Computed values

* (100) orthorhombic InGa₂N₂As surface in #44, 6.9 Å film: PBEsol surface formation energy 0.69 J/m^2
* (110) tetragonal Hf₃MnIr₂ surface in #123, 4.6 Å film: HSE06 (remark: doubtful: it includes the strain energy of another functional's geometry) surface formation energy 1.50 J/m^2
* (100) orthorhombic ordered In₀.₅Al₀.₅As₀.₅Sb₀.₅ surface in #31, 19.5 Å film: PBEsol surface formation energy 0.52 J/m^2
* (001) orthorhombic YAgSe₂ surface in #19, 6.8 Å film: r2SCAN surface formation energy 0.47 J/m^2